First-principles data

rhombohedral ordered Mg0.25Cd0.75Se0.25Te0.75 in R3m, neutral V_Te (site 2 of 3), 32-atom simulation cell by DFT (r2SCAN) -> calculated widest gap in the density of states around E_F 1.433 eV, calculated HOMO-LUMO energy gap ΔE_HL 1.433 eV